Simulation summary

intermetallic SrAg2Au (No. 160) | r²SCAN | states at Fermi level with spin-orbit coupling: 0.32 per eV per atom
intermetallic Ba2SrMg9 (No. 166) | r²SCAN | colour CIELAB (L*): 84 | colour CIELAB (a*): 2 | colour CIELAB (b*): -1 | colour CIELAB (C*): 2
CaMgSc4O8 (calcium magnesium scandium oxide) (No. 160) | r²SCAN | shear modulus: 68.9 GPa | Young's modulus: 179 GPa | Poisson ratio: 0.30 | density: 3.51 g/cm³ | hydrostatic bulk modulus: 148 GPa | universal anisotropy index: 0.25
BaCdP2O7 (No. 2) | r2SCAN + spin-orbit coupling | valence spin splitting: 0.00 meV | valence spin splitting coefficient α: 0.00 eV Å | conduction spin splitting: 0.00 meV | conduction spin splitting coefficient α: 0.00 eV Å
Zr9Pt11 (I4/m) | r²SCAN | unscreened plasma energy of free electrons: 2.48 eV | least unscreened plasma energy over polarisations: 2.34 eV | lowest plasmon: 13.10 eV | sunlight absorbed by an opaque piece: 44 % | daylight through a 10 nm film: 29 % | width of hyperbolic range: 0.00 eV
LaPtSb (lanthanum platinum antimonide) (No. 194) | r2SCAN+rVV10 | electrons per atom (filled shells, Sb 5s): 1.5 | band centre from the Fermi level (filled shells, Sb 5s): -10.26 eV | electrons per atom (filled shells, Sb 5p): 3.6 | band centre from the Fermi level (filled shells, Sb 5p): -3.41 eV
Ca2ZrMoO6 (P21/c) | r2SCAN+U | bulk modulus: 170 GPa
Li8Mn4O11 (lithium manganese oxide) (No. 1) | r2SCAN+U | magnetic moment: 0.00 μB per atom
TaSeBr (No. 12) | r2SCAN+rVV10 | colour CIELAB (L*): 56 | colour CIELAB (a*): 3 | colour CIELAB (b*): 1 | colour CIELAB (C*): 3
Ba2TiO3(TeO3) (R3) | r²SCAN | distance to the next valence band: 1.59 eV
Cs4KHg3F12 (Im-3m) | r²SCAN | magnetic moment: 0.05 μB per atom
Ag2As3 (silver arsenide) (No. 12) | r2SCAN shifted to the HSE06 gap | calculated onset above band gap: 0.41 eV | onset of direct absorption at 10 per μm: 1.73 eV | direct absorption at 589 nm: 20 per μm | efficiency of an ideal solar cell 0.5 μm thick by direct absorption: 18.1 %